* atomic Br adsorbed on Ir(111), with a quarter layer of O in fcc hollows (2×2), coverage 0.98 per nm²: RPBE length of the shortest adsorbate-to-surface Br-Ir bond 2.47 angstrom